Within PBE, YPtSi (space group Pnma) (no spin) is found to have a formation enthalpy of -1.21 eV atom⁻¹. Li3Ni4MnO8 (space group C2/m) was studied in r2SCAN, where its formation enthalpy equals -1.66 eV atom⁻¹. MnFe2B4 (space group Immm) was studied in r2SCAN, where its formation enthalpy equals -0.27 eV atom⁻¹. Within r2SCAN0, ordered CsBa0.5Ca0.5Cl3 (space group Fm-3m) is found to have a formation enthalpy of -2.65 eV atom⁻¹. Within r2SCAN+D4, CH3SBr (space group P21) is found to have a formation enthalpy of -0.11 eV atom⁻¹. Cs3Zn4Sb5O18 (space group C2/m) was studied in r2SCAN+rVV10, where its formation enthalpy equals -1.67 eV atom⁻¹. RbNiO2 (space group I-42d) was studied in r2SCAN+rVV10, where its formation enthalpy equals -1.29 eV atom⁻¹. Within r2SCAN+rVV10, ordered Na0.5Li0.5AgCl2 (space group P3m1) is found to have a formation enthalpy of -1.37 eV atom⁻¹. Within r2SCAN+rVV10, Li2MnF5 (space group P-1) is found to have a formation enthalpy of -3.03 eV atom⁻¹. Within r2SCAN+rVV10, Cs3P7 (space group R3) is found to have a formation enthalpy of -0.48 eV atom⁻¹. KErBr4 (space group P2/c) was studied in r2SCAN, where its formation enthalpy equals -2.09 eV atom⁻¹. Within PBE, TaNbAs (space group P-3m1) is found to have a formation enthalpy of -0.17 eV atom⁻¹. Within HSE06, BiThGeTaO8 (space group I-4) is found to have a formation enthalpy of -2.52 eV atom⁻¹. Within r2SCAN+rVV10, Li2AgP (space group P63/mmc) is found to have a formation enthalpy of -0.53 eV atom⁻¹. Within r2SCAN, PuAsSe (space group P4/nmm) is found to have a formation enthalpy of -1.48 eV atom⁻¹. Ag2MnTeO6 (space group P-31c) was studied in PBE, where its formation enthalpy equals -0.91 eV atom⁻¹.